According to r2SCAN-D4/SMD//B3LYP-D4, the aqueous oxidation of the Si-H bond of Si(OSiH3)3-H (a cluster model of silicon's native oxide) by HOCl (3 further explicit waters, etchant at 1 mol/L, multistep oxidation) (remark: this method missed its lab check; the change with temperature is unreliable) has a log₁₀(k_TST/s⁻¹) per bond (80 °C, [etchant] = 1 M) of 0.9. At the r2SCAN+rVV10 level, adsorbed H2S on amorphous HfO2 at an OH coverage of 6.7 groups per nm² (molecular adsorbate, areal density 0.84 nm⁻²) (remark: not checked against measurements; one small patch, and a learned potential made the glass) shows an E_ad (negative values indicate attraction to the surface) of -0.63 eV. According to HISS, an O vacancy capturing one H in amorphous In-Zn-O (In:Zn = 1:2) (remark: a learned potential made the glass; not checked against measurements; in r2SCAN it would probably ionise first at some sites) has a standard deviation across sites of the minimum activation energy for a single hop of H from a metal to a hydroxyl, in the +1 charge state of 0.51 eV and a SD over sites of the lowest one-hop barrier, H moving among the metal atoms, q = +1 of 0.78 eV. At the HSE06 level, the H_i–V_Si pair in elemental silicon (Si) (μ_tot(q = 0) = 1 μB, μ_tot(q = -1) = 2 μB) (remark: the spin is unsure; such values missed their lab check) shows a relaxation energy in charge state 0, from the equilibrium geometry of charge state -1 of 0.22 eV, a Huang–Rhys factor S for relaxation in charge state 0 from the geometry of charge state -1 of 16, an effective harmonic phonon energy of the q = 0 potential energy curve in the 0/-1 configuration coordinate diagram of 14 meV, a relaxation energy in charge state -1, from the equilibrium geometry of charge state 0 of 0.25 eV, a Huang–Rhys factor S for relaxation in charge state -1 from the geometry of charge state 0 of 18 and an effective harmonic phonon energy of the q = -1 potential energy curve in the 0/-1 configuration coordinate diagram of 14 meV. According to PBE0-D3(BJ), the gas-phase reaction RhO2 → Rh + O2 has a ν‡ (magnitude of the imaginary frequency) of 642 1/cm, a shortest Rh-O distance in the transition state (breaking bond) of 1.749 Å, a longest Rh-O distance in the transition state (breaking bond) of 1.955 Å and a TS distance of the nascent O–O bond of 1.841 Å. According to r2SCAN+rVV10 on rescaled r2SCAN geometries, interstitial C in Rh [Fm-3m] (most stable site, C next to 6 Rh, C taken from CH4 with release of H2) (remark: the same calculation in r2SCAN missed its lab check on heats of solution) has a dissolution energy neglecting zero-point vibrations of 2.25 eV and an E_sol incl. r2SCAN ZPE of 1.68 eV. At the r2SCAN level, a Ga atom (bonded to 4 O; 3.24 Å from the defect) at interstitial H (charge +1; as a hydroxyl; nearest metals In at 2.6 Å, In at 2.6 Å, In at 3.0 Å, Ga at 3.2 Å and In at 3.8 Å) in amorphous phase of In-Ga-Zn-O with 3:1:1 cation stoichiometry (remark: such values missed their lab check; a learned potential made the glass) shows a gallium-71 quadrupolar coupling C_Q of 11.8 MHz and an electric field gradient asymmetry parameter of 0.84. At the B2GP-PLYP-D3(BJ)//ωB97X-D3(BJ) level, the gas-phase dissociation GeCl3(SMe) → GeCl3 + SMe (remark: not checked against measurements) shows an energy required to break the bond at T = 0 K of 3.08 eV. At the PBEsol level, Al3Sc with an amorphous structure (generated by melt quenching) (remark: a learned potential made the glass) shows a shortest d(Sc–Sc) of 2.98 Å, a d_min(Sc–Al) of 2.65 Å and a shortest d(Al–Al) of 2.50 Å. At the HSE06 + Boltzmann transport with a constant mean free path level, tetragonal platinum aluminum phosphide (Pt5AlP) [P4/mmm, no. 123] (r2SCAN lattice parameters and atomic positions) (remark: the same calculation in r2SCAN missed its lab check) shows a 1/(e·abs(mean R_H)) at 295 K of 2.99 ×10²² cm⁻³ and a μ_H(295 K) per nm of mean free path of 0.449 cm²/Vs. According to PBEsol, AlN in the flat-layer P6_3/mmc-type hexagonal structure (planarity imposed), with Ca on 8.33% and Si on 8.33% of cation sites (pinned to the wurtzite polymorph's (0001) surface mesh, biaxial in-plane strain of -1%, cation disorder from a single Al40Ca4Si4N48 SQS) (remark: not checked against measurements) has a lattice parameter a of 3.117 Å and a c-axis lattice parameter of 4.530 Å. At the PBE0-D3(BJ) on r2SCAN+rVV10 geometries level, the reaction In-O + H2O → In-OH + H-O of one molecule with one In-O bond in amorphous InGaZnO4 (at one 2.12 Å bond picked for a low transition state, with the attacked In bonded to 6 O, and the leaving O to 1 Zn and 2 In at angles of 116° and 138° to the bond) (remark: the same calculation in r2SCAN+rVV10 missed its lab check on reaction energies; a learned potential made the glass; other bonds change too; the search is unsure in glasses with a metal; the attacked bond doesn't fully break) shows a reaction energy ΔE referenced to the isolated molecule and the bare glass, negative if favorable of -0.39 eV.